First-principles data

Ag5Os2Cl12 (space group P-1) by r2SCAN+rVV10 => Fermi-level DOS including spin-orbit effects 0.31 per eV per atom
NbMnIr2 (space group P4/mmm) by r²SCAN => mean Bader charge on niobium atoms 1.49 e, mean Bader charge on manganese atoms 0.73 e, mean Bader charge on iridium atoms -1.11 e
rhombohedral Y<sub>8</sub>AsP<sub>3</sub>Te<sub>4</sub> (space group R-3m) by r2SCAN+rVV10 => mean Bader charge on yttrium atoms 1.74 e, mean Bader charge on arsenic atoms -1.99 e, mean Bader charge on phosphorus atoms -2.10 e, mean Bader charge on tellurium atoms -1.42 e
rhombohedral Li<sub>4</sub>BiSc<sub>3</sub>S<sub>8</sub> (space group R-3m) by HSE06 => theoretical band-gap energy (incl. SOC) 2.31 eV
MgGaRhO4 (space group P4122) by r²SCAN => per-atom electron population of the occupied O(2p) states 5.1, VBM-referenced center of mass of the occupied O 2p partial DOS -4.37 eV
hexagonal RbGe<sub>3</sub>NbO<sub>9</sub> (space group P-6c2) by r²SCAN => C<sub>11</sub> 114 GPa, C<sub>12</sub> 25.8 GPa, C<sub>13</sub> 52.4 GPa, C<sub>33</sub> 163 GPa, C<sub>44</sub> 31.2 GPa
struvite-type RbMgAsO<sub>4</sub>·6H<sub>2</sub>O by r2SCAN+rVV10 => first-order pressure coefficient of the electronic gap 104 meV/GPa, theoretical band gap volume deformation potential -4.15 eV, theoretical direct-gap volume deformation potential a<sub>V</sub> -5.24 eV, incompressibility K 39.8 GPa
monoclinic MnNi<sub>2</sub>Pd<sub>8</sub> (space group C2/m) by r²SCAN => manganese site moment 4.16 μB, nickel site moment 1.17 μB
trigonal rubidium potassium zinc fluoride (Rb3KZn2F9) (space group P-3m1) by r²SCAN => magnetization 0.049 T, spin polarization at the Fermi level -100 %
orthorhombic CsBeAsO<sub>4</sub> (space group Pna2<sub>1</sub>) by r²SCAN => electron effective mass along b 0.47 m_e, electron effective mass along [001] 0.49 m_e, a-axis electron effective mass 0.54 m_e
tetragonal YMg<sub>2</sub>Ni<sub>2</sub> (space group I4/mmm) by r²SCAN => elastic shear modulus 21.8 GPa, elastic modulus 59.8 GPa, Poisson's ratio ν 0.37, D<sub>calc</sub> 4.64 g/cm³, incompressibility K 76.7 GPa, universal anisotropy index A^U 0.76
tetragonal YVPd<sub>6</sub> (space group P4/mmm) by r²SCAN => d ln M/d ln V 1.89, incompressibility K 155 GPa